First-principles data

oxygen vacancy with 2 incorporated hydrogen atoms near the interface of amorphous SiO2 on amorphous InGaZnO4, 0.7 Å into the a-InGaZnO4 from interface 2
functional: HSE06 hybrid DFT
remark: one site in one model; one charge is only metastable; this method missed its lab check
transition level above valence band of amorphous InGaZnO4 (+2/0): 3.12 eV

an O vacancy with added 2 H near the interface of amorphous Al2O3 on amorphous InGaZnO4, 0.4 Å into the amorphous Al2O3 from interface 2
functional: HISS
remark: one site in one model; a metastable level in HSE06; the same calculation in HSE06 missed its lab check
transition level above valence band of amorphous InGaZnO4 (+1/0): 2.54 eV